Simulation summary

r2SCAN meta-GGA predicts that a (01-3)-oriented surface of triclinic Ni₇Pt₄ in P-1 has a surface energy per unit area of 1.80 J/m².